r²SCAN+rVV10//rev-vdW-DF2 gives the reaction Ru(CH2C(CH)CH2)(CO)3* → Ru(CO)3* + CH2C(CH)CH2* on Ru(0001) precovered with 12.6 O per nm² (supercell area of 1.59 nm²) (remark: the same calculation in rev-vdW-DF2 missed its lab check on clean surfaces' barriers; the barrier may be too high, as the path starts above the reactants' lowest state; it binds differently on the clean surface; the clean surface's cell may differ in width; the clean surface's value is doubtful) a ΔE_TS relative to the clean surface (gas-phase reference for both) of 4.98 eV.